Computed values

[DFT-r2SCAN] PtAl₂ (space group Fm3̄m), C1 structure, uniaxially strained normal to (100) with the lateral cell frozen: volume change (at 18% tensile strain) = 18.0 %, volume change (at 21% tensile strain) = 21.0 %, volume change (at 24% tensile strain) = 24.0 %